Compound & System & Functional & Length of the shortest molybdenum–molybdenum bond [Å] & Length of the longest molybdenum–molybdenum bond [Å] & Distance from surface Mo to the bonded O atom of the adsorbate [Å] \\
\hline
bare Mo(110) & surface Mo atom (bonded to 10 Mo, and to O of the adsorbate; 0.2 Å above the adsorbate-free surface's top heavy atom; one of 3 alike) beside intact adsorbed Hf(OEt)4, coverage 0.65 per nm² & r²SCAN+rVV10 & 2.71 & 3.22 & 2.14 \\